1. Mg5Co2O8 (Immm): r2SCAN+U (remark: the magnetic order is undecided) largest atomic moment 2.61 μB, magnetisation 0.00 T, lead of parallel spins over the best other order -6 meV per magnetic atom
2. monoclinic Cs4LiAg3Te2S2 (P2), (001) slab: HSE06, as a correction to r2SCAN+rVV10 ionisation energy by HSE06 1.96 eV, electron affinity by HSE06 at the most stable face -0.13 eV
3. orthorhombic YRhAgSi (Cmcm): DFT-PBEsol volume 18.5 Å³ per atom
4. tetragonal LaAcCoAlO6 (P4/nmm), (112) slab, without spin polarization: DFT (r2SCAN) surface energy 1.88 J/m²
5. hexagonal Y2HfGeN2 (P63/mmc), (10-12) slab: DFT (r2SCAN) surface energy 1.26 J/m²
6. cubic Mg3CoO4 (I-43m): r2SCAN+U (remark: the magnetic order is undecided) net magnetic moment 0.38 μB per atom
7. tetragonal BaSrSc6Ti2Os6Sb2 (P4mm): DFT (r2SCAN) net magnetic moment 0.00 μB per atom
8. monoclinic LiBiTiO4 (P21/c): r2SCAN+rVV10 formation energy -2.44 eV per atom
9. monoclinic CaAl2O4 (monocalcium aluminate) (P21/m): hybrid DFT (HSE06) calculated band gap 5.33 eV
10. cubic Ti3SbN (Pm-3m), (111) slab: DFT (r2SCAN) (remark: perhaps lowered by a distortion) surface energy 1.39 J/m²
11. orthorhombic CuCrO4 (copper(II) chromate) (Pnma), (021) slab: r2SCAN+rVV10 semilocal electron affinity 6.46 eV, semilocal ionisation energy 7.38 eV
12. HfZr2C2 (C2/c), dilute Cu solute: DFT (r2SCAN) heat of solution of Cu 1.78 eV, heat of solution of Cu at saturation 2.15 eV, change of volume by one atom of Cu 9.8 Å³, excess of the heat at saturation over that from the element 0.37 eV
13. orthorhombic WMoO6 (Pmn21): a fit to the RPA's screening (on r2SCAN's bands) inverse range of the screening 1.37 Å⁻¹
14. Cu3Al4O8 (P-1): r2SCAN+U formation energy -2.46 eV per atom
15. orthorhombic BeSiN2 (beryllium silicon nitride) (Pca21): a calculation of effective masses (r2SCAN on HSE06's structure, without spin-orbit coupling) density-of-states mass of the electrons 0.46 mₑ, density-of-states mass of the holes 3.15 mₑ, mean hole mass 1.87 mₑ, electrons' least distance to the next band, among the states near their edge 0.00 eV, electron mass in the lightest direction 0.39 mₑ, electron mass in the heaviest direction 0.53 mₑ
16. rhombohedral ZnPd(BO3)2 (R-3): hybrid DFT (HSE06) calculated least direct gap 3.36 eV, calculated band gap with spin-orbit coupling 3.33 eV